Computed values

When an Y-on-Al substitution paired with a vacant O site (YAl–VO) in α-aluminium oxide (spin-polarized, total moment 1 μB at charge state -1 and 0 μB at charge state -2) is calculated with r2SCAN (remark: the spin is unsure), the ΔQ (-1/-2) is 1.55 amu^½ Å and the largest atom displacement on changing charge state, -1/-2 is 0.18 Å.
When an Al-on-Si substitution paired with H in an interstitial position (Al_{Si}–H_{i}) in 4H-silicon carbide (k configuration on the Si sublattice, M(q = -1) = 1 μ_B, M(q = -2) = 0 μ_B) is calculated with r2SCAN (remark: one charge is never the lowest (negative U); the pair isn't bound at some charges), the ΔQ (-1/-2) is 1.07 amu^½ Å and the largest atom displacement on changing charge state, -1/-2 is 0.22 Å.
We ran HSE06 on Zr on Si's site next to a vacancy of O in α-quartz SiO2 (space group P3221) (net spin 0 μB at charge +2 and 1 μB at charge +1, in a metastable form at charge +2) (remark: one charge is never the lowest (negative U)) and found that its ΔQ (+2/+1) is 8.56 amu^½ Å and its largest atom displacement on changing charge state, +2/+1 is 1.16 Å.
When a N-on-O substitution (NO) in polar orthorhombic hafnium dioxide (space group No. 29) (3-fold Hf-coordinated O site, mean distance 2.10 Å, total magnetic moment 0 μB for q = +3 and 1 μB for q = +2) is calculated with r2SCAN (remark: it has rearranged away from the named sites), the ΔQ (+3/+2) is 5.28 amu^½ Å and the largest atom displacement on changing charge state, +3/+2 is 0.65 Å.